DFT results

PBEsol ΔSCF on r²SCAN+rVV10 geometries run on SiO2(101) (α-cristobalite, single SiOH: 4.9 nm⁻²), C atom (in C10H26HfN3; bonded to 3 H and C; one of 5 alike) of the adsorbed product of the step O-Hf(NEt2)3* → O-Hf(NHEt)(NEt2)2* + CH2=CH2 (earlier: Hf(NEt2)4 binds at O-H and loses NEt2 as HNEt2), adsorption density 0.61 nm⁻² (remark: its lab check passed, but had no case like this; the product may have lower forms) finished: C 1s core ionization energy (relative to the vacuum level of the surface with no adsorbate, calibrated using one experimental peak) = 289.88 eV
PBEsol ΔSCF on r²SCAN+rVV10 geometries run on hydroxylated monoclinic HfO2(-111), with 2.3 terminal OH and 2.3 bridging OH per nm², C atom (in C2H5S; bonded to 3 H and C) of the adsorbed product of the step OH* + EtSH → SEt* + H2O, coverage 0.76 per nm² (remark: its lab check passed, but had no case like this; the product may have lower forms) finished: C 1s core ionization energy (relative to the vacuum level of the surface with no adsorbate, calibrated using one experimental peak) = 289.62 eV